| Crystal | Space group | Case | Method | Remark | Result |
|---|---|---|---|---|---|
| rhombohedral intermetallic SrCa8Pd6 | R-3, no. 148 | - | r²SCAN | - | mean density of states in a window of roughly ±0.4 eV centred on E_F 0.433 states/eV per atom |
| monoclinic H3O2Rb | Cc, no. 9 | P dopant on an O site (3-fold site), on 1 of 12 sublattice sites | r²SCAN | - | net μ_spin per cell 1 μB; largest atomic spin magnetic moment 0.372 μB |
| La5Nb2O12 | C2/m | - | HSE | doubtful: it includes the strain energy of another functional's geometry | ΔE_f -3.43 eV per atom |
| monoclinic ordered Ba0.5Sr0.5Co2O3 | C2/m, no. 12 | - | GGA-PBEsol | doubtful: it relaxed to a cell whose proportions differ from the given one's by over 8% | total magnetic moment per atom 0.42 μ_B/atom |
| monoclinic Ag3Al10Au9Cd2Sr6 | P2, no. 3 | dopants far apart | PET-MAD-S 1.6 (machine-learned potential) | - | pairwise interaction energy ΔE_int (positive = repulsive) 0.094 eV |
| tetragonal CaAg2SnS4 (calcium silver tin sulfide) | I-42m, no. 121 | (100) surface, 9.2 Å thick film | MACE-MPA-0+D3(BJ) (machine-learned potential) | - | surface energy 0.82 J/m2 |
| CaTaGe | P4/nmm | - | r²SCAN | - | ΔE_f -0.49 eV per atom |
| chalcopyrite lithium aluminum telluride | - | (110) surface, 20.2 Å thick film | r²SCAN | - | valence band maximum below the vacuum level 5.93 eV |
| tetragonal Cd2HgS2Te | I-4m2, no. 119 | Bi dopant on a Te site, on 1 of 5 sublattice sites | DFT-LDA | doubtful | net μ_spin per cell 0.040 μB; largest atomic spin magnetic moment 0.011 μB |
| trigonal Sc2HfN3 (scandium hafnium nitride) | P-3m1, no. 164 | P dopant on a N site (next to 3 Hf and 3 Sc), on 1 of 12 sublattice sites | OFR2 | - | mean density of states in a window of roughly ±0.4 eV centred on E_F 0.188 states/eV per atom |
| tetragonal LaRhAl4Si2 (lanthanum rhodium aluminum silicide) | P4/mmm, no. 123 | In dopant on an Al site, on 1 of 16 sublattice sites | GGA-PBEsol | - | mean density of states in a window of roughly ±0.4 eV centred on E_F 0.323 states/eV per atom |
| rhombohedral intermetallic Pd2NiAu | R-3m, no. 166 | (10-10) surface, 7.9 Å thick film | HISS | doubtful: the cells may be in different spin or electronic states, so their differences needn't come from the stated change | total magnetic moment per atom 0.37 μ_B/atom |
| tetragonal AgCu5P (silver copper phosphide) | P4/mmm, no. 123 | - | HISS | - | mean density of states in a window of roughly ±0.4 eV centred on E_F 0.216 states/eV per atom |
| monoclinic intermetallic CoCu7 | P2_1/m, no. 11 | (010) surface, 5.0 Å thick film | HSE | - | mean density of states in a window of roughly ±0.2 eV centred on E_F 0.329 states/eV per atom |
| hexagonal intermetallic CrPt3 | P6_3/mmc, no. 194 | (0001) surface, 4.5 Å thick film | r²SCAN | - | total magnetic moment per atom 0.91 μ_B/atom |
| hexagonal AlC2GeNb4 | P-6m2, no. 187 | (11-20) surface, 7.9 Å thick film | r²SCAN+D3(BJ)-ATM | - | mean density of states in a window of roughly ±0.2 eV centred on E_F 0.572 states/eV per atom |
| rhombohedral YZrN2 (yttrium zirconium nitride) | R-3m, no. 166 | Hf dopant on a Zr site, on 1 of 7 sublattice sites | r²SCAN | - | substitution energy -0.01 eV |
| orthorhombic CdPb2SeTe2 | Imm2, no. 44 | (010) surface, 6.2 Å thick film | DFT-LDA | - | valence band maximum below the vacuum level 4.81 eV |
| tetragonal Zr2PdGe2 (zirconium palladium germanide) | P4/mbm, no. 127 | (100) surface, 6.6 Å thick film | HSE | - | calculated electronic band gap 0.00 eV |
| hexagonal intermetallic Rh2Sn3 | P6_3/mmc, no. 194 | (11-20) surface, 8.3 Å thick film | HSE12s | - | calculated electronic band gap 0.00 eV |
| Mg2SnGeN4 | Pc | - | GGA-PBEsol | - | lattice parameter along the a axis 5.330 Å; lattice parameter b 5.713 Å; lattice parameter c 8.582 Å |
| rhombohedral dibarium nitride (Ba2N) | R-3m, no. 166 | (11-20) surface, 3.9 Å thick film | GGA-PBEsol | - | surface energy 0.23 J/m2 |
| monoclinic BBa8O15 | Cm, no. 8 | - | LC-ωPBE | - | calculated ε(lowest unoccupied) − ε(highest occupied) 5.578 eV; largest atomic spin magnetic moment 0.205 μB |
| hexagonal AlN2SiTi4 | P-6m2, no. 187 | (11-20) surface, 5.9 Å thick film | r²SCAN | - | mean density of states in a window of roughly ±0.2 eV centred on E_F 0.543 states/eV per atom |
| rhombohedral Ba3MoO6 (barium molybdenum oxide) | R-3, no. 148 | - | GGA-PBEsol | - | Hill shear modulus 22.52 GPa; Hill-averaged Young's modulus 62.25 GPa; second-order elastic constant C11 129.8 GPa; second-order elastic constant C12 66.76 GPa; second-order elastic constant C13 71.80 GPa; second-order elastic constant C33 113.8 GPa |
| orthorhombic intermetallic CaAuIn2 | Cmcm, no. 63 | Na dopant on a Ca site, on 1 of 8 sublattice sites | r²SCAN+SOC | doubtful: it includes the strain energy of another functional's geometry | substitution energy 1.07 eV |
| monoclinic Ba5SnS6 (barium tin sulfide) | C2/m, no. 12 | - | r²SCAN | - | ΔE_f -2.07 eV per atom |
| orthorhombic tin(II) telluride (SnTe) | Pnma, no. 62 | - | r²SCAN+rVV10 | doubtful: the gap is so narrow that the bands may be inverted | electron band mass 0.18 m0 |
| rhombohedral intermetallic FeCoPtNi | R3m, no. 160 | (11-20) surface, 3.9 Å thick film | EAM (force field) | - | surface energy 2.46 J/m2 |
| tetragonal intermetallic TaRuPt2 | P4/mmm, no. 123 | - | rVV10 | - | mean density of states in a window of roughly ±0.4 eV centred on E_F 0.532 states/eV per atom |
| orthorhombic BVO (BiVO4) | Pnna, no. 52 | W dopant on a vanadium site, on 1 of 8 sublattice sites | PBEsol+U | - | net μ_spin per cell 1 μB; largest atomic spin magnetic moment 0.603 μB |
| Zn4As2Se | Cmcm | - | B1WC | - | calculated widest gap in the density of states around E_F 1.031 eV; calculated ε(lowest unoccupied) − ε(highest occupied) 1.031 eV |